Calculated properties

Formula; Symmetry; Method; ⟨dNN⟩ (Na site, 2-fold coordination) [Å]
Na₂Al₂P₂S; #12; DFT-r2SCAN; 2.828